low-k organosilicate glass (SiCOH) with a 1:3 CH3:Si ratio (Si$_{30}$C$_{10}$O$_{55}$H$_{30}$ supercell), one Kr atom, lowest-energy interstitial site of one cell, centre 3.22 Å from the nearest pristine host atom, shortest contact with the host Kr···H 3.28 Å; rev-vdW-DF2 on r2SCAN+rVV10 geometries (remark: not checked against measurements; the glass is a bond-switching model); E(host + dissolved gas) − E(host) − E(free gas): -0.32 eV
Mo$_{2}$N (dimolybdenum nitride) (space group I4$_{1}$/amd), Si$_{Mo}$, chemical-potential range limited by precipitation of the pure elements or by vacancies forming spontaneously, without other compounds as competing phases; optB86b-vdW on r2SCAN geometries (remark: not checked against measurements; the host's order may not be its lowest; the perfect host can distort, which makes this less sure; may not be converged with the cell's size); heat of solution of bulk silicon at the Mo-rich limit: 0.22 eV; heat of solution of bulk silicon at the N-rich limit: -0.03 eV
extra Al atom in ordinary-density amorphous SiO$_{2}$ built by bond switching, net charge +1, Fermi energy at midgap, cell average over ground-state sites; DD-PBE0 on r2SCAN geometries (remark: not checked against measurements; the glass is a bond-switching model); solution energy relative to an isolated Al atom: -2.85 eV
ZrC (zirconium carbide) (space group Fm-3m), Ru$_{Zr}$; optB86b-vdW on r2SCAN geometries (remark: not checked against measurements); dissolution energy of Ru with elemental bulk Ru and Zr as reference states: 4.20 eV
Ni2Si (space group Pnma), H trapped at a vacancy of Ni, the lowest of the inequivalent Ni sites, H next to 2 Ni and 1 Si, including the vacancy's formation, H taken from H2 gas, removed Ni referred to the pure element; r2SCAN+rVV10 on rescaled r2SCAN geometries (remark: not checked against measurements); E$_{sol}$ (no ZPE): 1.81 eV; dissolution energy with r2SCAN zero-point correction: 1.86 eV
an extra Mg atom in fluorosilicate glass (SiOF) with 7% F, charge +2, Fermi level at mid-gap, mean over cells' lowest sites; PBEsol on r2SCAN geometries (remark: not checked against measurements; the glass is a bond-switching model); solution energy with bulk magnesium as the reference state: 0.09 eV; solution energy relative to an isolated Mg atom: -1.62 eV
TiAl (space group P4/mmm), interstitial S, most stable site, S next to 4 Ti and 2 Al, S taken from S2 gas; r2SCAN+rVV10 on rescaled r2SCAN geometries (remark: not checked against measurements; run without spin, though r2SCAN would give the crystal moments); E$_{sol}$ (no ZPE): -0.35 eV; dissolution energy with r2SCAN zero-point correction: -0.30 eV
Ti$_{2}$N (dititanium nitride) (space group P4$_{2}$/mnm), Ge$_{N}$, chemical-potential range limited by precipitation of the pure elements or by vacancies forming spontaneously, without other compounds as competing phases; PBEsol on r2SCAN geometries (remark: not checked against measurements); heat of solution of bulk germanium at the Ti-rich limit: 1.72 eV; heat of solution of bulk germanium at the N-rich limit: 6.14 eV